Calculated properties

Within one-shot HSE06 on r2SCAN+rVV10 orbitals and geometries, a free-standing (100) film of 6 cation layers cut from polar orthorhombic (Pca21) Hf0.5Zr0.5O2 (polar axis c, Hf and Zr in alternate planes, 1×2 cell, bare, doped with 1 Mg for Hf and 1 O vacancy per 51 Å² cell, dopants in the outermost cation layer at the face with the lower vacuum level before doping) (remark: the same calculation in r2SCAN+rVV10 missed its lab check; the doped film is only metastable with the dopants in the middle; includes a rearrangement of a face with the dopants in the middle) is found to have a segregation energy from the film's middle (negative if favorable) of -1.260 eV per Mg.